high quartz (SiO<sub>2</sub>) by PBE+D3 (remark: doubtful: it includes the strain energy of another functional's geometry) → formation energy -2.83 eV per atom [expt.: SiO2 (phase not stated): formation enthalpy -911 kJ/mol]
Mg4I5Br3 in Cm, sheet, 1 layer by PBE+D3(BJ) → formation energy -1.43 eV per atom
InGaAl2P4 in P3m1 by DFT-PBEsol → formation energy -0.41 eV per atom
InAlSe3 in R3c by PW91 (remark: doubtful: it includes the strain energy of another functional's geometry) → formation energy -0.66 eV per atom
N8 Nb1 O8 Sb1 Ta6 in P1 by DFT (r2SCAN) → formation energy -1.92 eV per atom
Au1 Cu1 Sb2 in P-3m1 by DFT-PBEsol → formation energy -0.04 eV per atom
Ag1 As2 Ca1 Co1 in I-4m2 by DFT-PBEsol (remark: not the ground state) → formation energy -0.34 eV per atom
Be3 Mn4 Os1 Ti8 in Pm-3m by DFT-PBEsol (remark: doubtful: it includes the strain energy of another functional's geometry) → formation energy -0.27 eV per atom
Al1 Ga1 In4 P6 in P1 by DFT (r2SCAN) (remark: doubtful: it includes the strain energy of another functional's geometry) → formation energy -0.44 eV per atom
Al2 Ga1 In1 N3 P1 in Pm by MACE-MPA-0 (machine-learned potential) → formation energy -0.51 eV per atom
Ni1 P2 Se6 Sn1 in C2, 2D slab, 1L by rev-vdW-DF2 → formation energy -0.08 eV per atom
Al6 As1 P3 Sb2 in C2 by PBE+D3(BJ) (remark: doubtful: it includes the strain energy of another functional's geometry) → formation energy -0.33 eV per atom
CuBiS2 in Pnma by PET-OMat-S (machine-learned potential) → formation energy -0.29 eV per atom [expt.: formation enthalpy -138.2 kJ/mol (298 K, EMF)]
Ge1 Sb4 Se8 Sn1, 2D slab by DFT-PBE (remark: doubtful: it includes the strain energy of another functional's geometry) → formation energy -0.27 eV per atom
B1 Co1 in Pnma by PET-OMat-S (machine-learned potential) → formation energy -0.38 eV per atom
rhombohedral BN by MS2 (remark: doubtful: it includes the strain energy of another functional's geometry) → formation energy -1.34 eV per atom [expt.: formation enthalpy -247.6 kJ/mol (r-BN (rhombohedral), 298 K, derived from measured w-BN to r-BN transformation enthalpy, transformation enthalpy calorimetry)]
Al1 Cd2 In3 O8 in R-3m by MACE-MPA-0 (machine-learned potential) → formation energy -1.82 eV per atom
Ag4BrCl3 in Pm-3m by PET-OMAD-S+D3(BJ) (machine-learned potential) → formation energy -0.42 eV per atom
Ga1 In1 Te2 in P-6m2 by rev-vdW-DF2 → formation energy -0.29 eV per atom
Al2 As1 P1 in Pmn2<sub>1</sub> by MACE-MPA-0 (machine-learned potential) → formation energy -0.56 eV per atom
Bi3 Sb1 V6 in R3m by DFT (LDA) → formation energy 0.10 eV per atom
Al1 In1 S1 Te1 in C2 by DFT-PBEsol → formation energy -0.36 eV per atom
Ge4 La1 Sc3 Si4 in C222 by DFT-PBE → formation energy -0.40 eV per atom
CrPAs in C2/m by SevenNet-0 (machine-learned potential) (remark: doubtful: it relaxed to a cell whose proportions differ from the given one's by over 8%) → formation energy -0.38 eV per atom
SnGeSi4O12 in C2 by SevenNet-l3i5 (machine-learned potential) → formation energy -2.33 eV per atom
Cd2 Mg3 S3 Se3 Zn1 in P31m by DFT-PBEsol → formation energy -0.99 eV per atom
Al1 As2 Ga2 In1 N2 in Cm by DFT-PBEsol → formation energy -0.23 eV per atom
N5 Sc4 Y1 in C2/m by rev-vdW-DF2 (remark: doubtful: it includes the strain energy of another functional's geometry) → formation energy -2.12 eV per atom
MoN in P63/mmc by SevenNet-l3i5 (machine-learned potential) → formation energy -0.42 eV per atom [expt.: MoN (phase not stated): formation enthalpy -70 kJ/mol]
F3 H6 La2 Y1 in R-3m by revPBE (remark: doubtful: it includes the strain energy of another functional's geometry) → formation energy -1.68 eV per atom
Al1 As4 B1 Ga2 in Pm by PBEsol+D3(BJ) → formation energy -0.13 eV per atom
Cd1 S3 Se1 Zn3 in Cm by DFT-PBEsol → formation energy -0.73 eV per atom